{"formula": "ScInN2 (scandium indium nitride)", "sg": "P4/mmm", "case": "(110) surface, t_film = 4.6 Å", "xc": "DFT-PBEsol", "specific surface energy [J m⁻²]": 1.04}
{"formula": "Cs2Se3 (cesium selenide)", "sg": "Cmc21", "case": "(100) surface, t_film = 8.1 Å", "xc": "DFT-PBEsol", "remark": "doubtful: it includes the strain energy of another functional's geometry", "specific surface energy [J m⁻²]": 0.17}
{"formula": "rutile hafnium dioxide(100)", "sg": "P42/mnm", "case": "t_film = 12.0 Å", "xc": "DFT-r2SCAN", "specific surface energy [J m⁻²]": 1.54}
{"formula": "tetragonal germanium arsenide(100)", "case": "t_film = 9.3 Å", "xc": "PET-MAD-S 1.6 (machine-learned potential)", "specific surface energy [J m⁻²]": 0.56}